First-principles data

r2SCAN+D3(BJ) predicts that a two-dimensional crystal of 3R-tungsten disulfide (R3m) (N = 4 layers) (remark: doubtful) has an electron affinity of 4.10 eV.
r2SCAN+rVV10 gives a NbCoP(010) slab (Pnma) (7.1 Å slab) (remark: doubtful: the gap is so narrow that the bands may be crossed or inverted) a calculated band gap of 0.02 eV.
DFT-PBEsol gives a Cl-for-Br substitution in Fr2LaAgBr6 (Fm-3m) (site fraction 1/18) a calculated widest gap near the Fermi level of 3.098 eV and a calculated gap between filled and empty levels of 3.098 eV.
SevenNet-0 (machine-learned potential) predicts that Y5TeSe5 (C2/m) has a lowest optical phonon at the zone centre (negative if imaginary) of 38.26 cm⁻¹.
DFT-PBEsol predicts that the (11-20) surface of HgZn3Se4 (P3m1) (4.1 Å film) has a surface energy of 0.24 J/m².
DFT-r2SCAN predicts that neutral P on the N site (site 1 of 2) in Ga7N2P2As3 (P1) (supercell size: 28 atoms, reference: pure elements) has a formation energy of -0.78 eV.
DFT (LDA) gives neutral Ga on the Sb site (site 2 of 3) in Ga7P2As2Sb3 (Cm) (supercell size: 28 atoms, reference: pure elements) (remark: doubtful: it includes the strain energy of another functional's geometry) a formation energy of 1.05 eV.
r2SCAN+D3(BJ)-ATM predicts that a neutral O vacancy (next to 1 Li and 1 Nb) in LiBa3Nb2O9 (P-3m1) (supercell size: 30 atoms, reference: pure elements) has a formation energy of -0.51 eV.
DFT-r2SCAN gives W substituting for Al in rhombohedral LaAlO3 (R-3c) (1 in 8) (remark: doubtful) a substitution energy of 6.01 eV.
DFT-r2SCAN predicts that a (110) thin film of ordered NbW0.5Mo0.5 (approximately 9 Å thick) has a density of states within about 0.2 eV of the Fermi level of 0.839 states/eV per atom.
rMS-RPBEl gives a MgGa2Al2(100) slab (I4/mmm) (4.1 Å slab) (remark: doubtful: it includes the strain energy of another functional's geometry) a surface energy of 0.80 J/m².
DFT-r2SCAN predicts that RhAuCu4 (F-43m) has a lattice constant a of 6.749 Å.
DFT (LDA) predicts that a Ti-for-La substitution in LaCN2F (Cmcm) (site fraction 1/6) has a net spin moment of the cell of 0.999 μB and a largest spin moment on one atom of 0.908 μB.
DFT-HSE06 predicts that the (101) surface of Ti4CuBi2 (I4/mcm) (4.4 Å film) has a calculated band gap of 0.00 eV.
DFT-r2SCAN predicts that a neutral Hf vacancy (14-fold site) in Hf6FeGe2 (P31m) (27-atom supercell) has a largest shift of a host atom of 0.360 Å.
MACE-MPA-0 (machine-learned potential) predicts that the (11-20) surface of AgCrTe2 (R-3m) (5.9 Å film) has a surface energy of 0.42 J/m².
r2SCAN+D3(BJ) predicts that La substituting for Ba (10-fold site) in Ba3VO5 (I4/mcm) (1 in 12) has a net spin moment of the cell of 5 μB and a largest spin moment on one atom of 0.956 μB.
r2SCAN+D3(BJ) predicts that a two-dimensional crystal of titanium disulfide (P6_3mc) (N = 3 layers) has a cleavage energy of 0.42 J/m².
r2SCAN+D4 predicts that an ordered Hg0.5Zn0.5Se(100) slab (Pna2_1) (14.3 Å slab) has a surface energy of 0.35 J/m².
mBEEF predicts that a two-dimensional crystal of ZrSeTe (P6_3mc) (N = 3 layers) has an electron affinity of 5.11 eV.
v2-sregTM predicts that neutral Mg on the Al site (site 2 of 3) in Ca2MgAu3Al4 (P-4m2) (30-atom supercell) has a density of states within about 0.4 eV of the Fermi level of 0.492 states/eV per atom.
DFT-r2SCAN gives Fe substituting for Ni in Ni3In (P63/mmc) (1 in 18) (remark: doubtful) a substitution energy of 0.09 eV.
PET-OMat-S (machine-learned potential) gives the (110) surface of TiIr8 (I4/mmm) (11.5 Å film) a surface energy of 2.59 J/m².
HSE12s predicts that neutral Mo on the Nb site (site 4 of 5) in TaNb14Mo (P4/mmm) (32-atom supercell) has a density of states within about 0.4 eV of the Fermi level of 1.129 states/eV per atom.